First-principles data

In-Ga-Zn oxide (amorphous, 4:1:1 metal atomic ratio), In atom (bonded to 6 O; 2.95 Å from the defect) at interstitial H (charge -1; as H on metal; nearest metals In at 1.9 Å, In at 2.1 Å, In at 2.9 Å, In at 3.0 Å and Zn at 3.4 Å) by HSE06 on r²SCAN geometries (remark: such values missed their lab check, which had only other elements; a learned potential made the glass; usually not the lowest form at this charge) → ¹¹⁵In C_Q -151 MHz
In-Ga-Zn oxide (amorphous, 5:1:6 metal atomic ratio), In atom (bonded to 5 O and 1 H; to 6 O without the defect; 1.89 Å from the defect) at an O vacancy holding one H (charge +1; as H on metal; the missing O was bonded to 1 In, 1 Ga and 2 Zn; nearest metals Zn at 1.9 Å, In at 2.0 Å, Ga at 2.9 Å, Zn at 3.5 Å and Zn at 3.6 Å) by r2SCAN meta-GGA (remark: such values missed their lab check, which had only other elements; a learned potential made the glass; includes a lasting rearrangement of the glass) → ¹¹⁵In C_Q -99 MHz, quadrupolar asymmetry 0.87
In-Ga-Zn oxide (amorphous, 5:1:3 metal atomic ratio), In atom (bonded to 5 O; 3.64 Å from the defect) at an O vacancy holding two H (charge +2; as one H on metal and a hydroxyl; the missing O was bonded to 3 In and 1 Ga; nearest metals Ga at 1.8 Å, In at 2.3 Å, In at 2.3 Å, In at 2.3 Å and In at 3.5 Å) by r2SCAN meta-GGA (remark: such values missed their lab check, which had only other elements; a learned potential made the glass) → ¹¹⁵In C_Q 142 MHz, quadrupolar asymmetry 0.52
In-Ga-Zn oxide (amorphous, 1:3:2 metal atomic ratio), In atom (bonded to 5 O at 2.08 to 2.30 Å), pristine, quenched model 7 by HSE06 on r²SCAN geometries (remark: such values missed their lab check, which had only other elements; a learned potential made the glass) → ¹¹⁵In C_Q 182 MHz
amorphous In-Ga-Zn oxide (In:Ga:Zn = 10:1:1), In atom (bonded to 6 O; 2.80 Å from the defect) at an O vacancy holding one H (charge -1; as H on metal; the missing O was bonded to 4 In; nearest metals In at 1.7 Å, In at 1.9 Å, In at 2.2 Å, In at 3.1 Å and In at 3.7 Å) by HSE06 on r²SCAN geometries (remark: such values missed their lab check, which had only other elements; a learned potential made the glass; it may ionize in a larger cell; metals trap two of the electrons, and in HSE06 such forms are almost never as stable as charge +1) → ¹¹⁵In C_Q 339 MHz
In-Ga-Zn oxide (amorphous, 3:1:1 metal atomic ratio), In atom (bonded to 4 O; to 5 O without the defect; 3.46 Å from the defect) at interstitial H (charge -1; as a hydroxyl; nearest metals In at 2.7 Å, In at 2.7 Å, In at 3.0 Å, In at 3.3 Å and In at 3.5 Å) by r2SCAN meta-GGA (remark: such values missed their lab check, which had only other elements; a learned potential made the glass; it may ionize in a larger cell; metals trap two of the electrons, and in HSE06 such forms are almost never as stable as charge +1) → ¹¹⁵In C_Q -224 MHz, quadrupolar asymmetry 0.85
low-density a-InGaZnO4 (ρ = 5.53 g/cm³), In atom (bonded to 6 O at 2.13 to 2.55 Å), pristine, quenched model 1 by HSE06 on r²SCAN geometries (remark: such values missed their lab check, which had only other elements; a learned potential made the glass; the sign means little, as η is near 1) → ¹¹⁵In C_Q 174 MHz
In-Ga-Zn oxide (amorphous, 2:1:1 metal atomic ratio), In atom (bonded to 6 O; 2.74 Å from the defect) at interstitial H (charge +1; as a hydroxyl; nearest metals In at 2.5 Å, Ga at 2.7 Å, In at 2.7 Å, In at 2.8 Å and In at 3.1 Å) by r2SCAN meta-GGA (remark: such values missed their lab check, which had only other elements; a learned potential made the glass) → ¹¹⁵In C_Q -228 MHz, quadrupolar asymmetry 0.54
amorphous In-Zn mixed oxide with a molar In-to-Zn ratio of 5:1, In atom (bonded to 5 O; to 6 O without the defect; 2.61 Å from the defect) at an O vacancy holding two H (charge +2; as one H on metal and a hydroxyl; the missing O was bonded to 4 In and 1 Zn; nearest metals Zn at 2.0 Å, In at 2.3 Å, In at 2.6 Å, In at 2.7 Å and In at 2.8 Å) by LAK on r²SCAN geometries (remark: such values missed their lab check, which had only other elements; a learned potential made the glass) → ¹¹⁵In C_Q -212 MHz
amorphous In-Ga-Zn oxide (In:Ga:Zn = 3:1:2), In atom (bonded to 5 O; 2.12 Å from the defect) at an O vacancy (charge +2; the missing O was bonded to 3 In; nearest metals In at 2.1 Å, In at 2.2 Å, In at 2.6 Å, In at 2.7 Å and Zn at 3.6 Å) by LAK on r²SCAN geometries (remark: such values missed their lab check, which had only other elements; a learned potential made the glass) → ¹¹⁵In C_Q 199 MHz
In-Ga-Zn oxide (amorphous, 4:2:3 metal atomic ratio), In atom (bonded to 5 O at 2.06 to 2.24 Å), pristine, quenched model 2 by HSE06 on r²SCAN geometries (remark: such values missed their lab check, which had only other elements; a learned potential made the glass) → ¹¹⁵In C_Q 253 MHz
amorphous In-Ga mixed oxide with a molar In-to-Ga ratio of 2:1, In atom (bonded to 6 O; to 7 O without the defect; 3.93 Å from the defect) at interstitial H (charge +1; as a hydroxyl; nearest metals Ga at 2.5 Å, Ga at 2.6 Å, Ga at 2.6 Å, In at 2.8 Å and In at 2.9 Å) by r2SCAN meta-GGA (remark: such values missed their lab check, which had only other elements; a learned potential made the glass) → ¹¹⁵In C_Q -146 MHz, quadrupolar asymmetry 0.87
amorphous In-Ga mixed oxide with a molar In-to-Ga ratio of 1:1, In atom (bonded to 5 O; to 6 O without the defect; 3.40 Å from the defect) at interstitial H (charge -1; as H on metal; nearest metals Ga at 1.8 Å, In at 2.0 Å, In at 2.7 Å, In at 3.1 Å and In at 3.4 Å) by HSE06 on r²SCAN geometries (remark: such values missed their lab check, which had only other elements; a learned potential made the glass; usually not the lowest form at this charge; includes a lasting rearrangement of the glass) → ¹¹⁵In C_Q 212 MHz
amorphous In-Ga-Zn oxide (In:Ga:Zn = 1:1:2), In atom (bonded to 5 O at 2.08 to 2.35 Å), defect-free, quenched sample 4 by r²SCAN with semicore states (remark: such values missed their lab check, which had only other elements; a learned potential made the glass) → ¹¹⁵In C_Q -274 MHz
In-Ga-Zn oxide (amorphous, 1:4:1 metal atomic ratio), In atom (bonded to 5 O; 2.40 Å from the defect) at interstitial H (charge -1; as a hydroxyl; nearest metals Ga at 2.4 Å, In at 2.4 Å, Ga at 2.6 Å, Ga at 2.7 Å and Ga at 3.3 Å) by r2SCAN meta-GGA (remark: such values missed their lab check, which had only other elements; a learned potential made the glass; metals trap two of the electrons, and in HSE06 such forms are almost never as stable as charge +1; includes a lasting rearrangement of the glass) → ¹¹⁵In C_Q -129 MHz, quadrupolar asymmetry 0.13
amorphous In-Ga mixed oxide with a molar In-to-Ga ratio of 3:1, In atom (bonded to 6 O; 3.85 Å from the defect) at an O vacancy holding one H (charge +1; as H on metal; the missing O was bonded to 2 In and 2 Ga; nearest metals Ga at 2.0 Å, In at 2.1 Å, Ga at 2.3 Å, In at 2.7 Å and Ga at 3.3 Å) by r2SCAN meta-GGA (remark: such values missed their lab check, which had only other elements; a learned potential made the glass) → ¹¹⁵In C_Q -126 MHz, quadrupolar asymmetry 0.41